First-principles data

Hf2TiNi (P4/mmm), (110) surface, 11.0 Å film by SG4 => work function 3.8 eV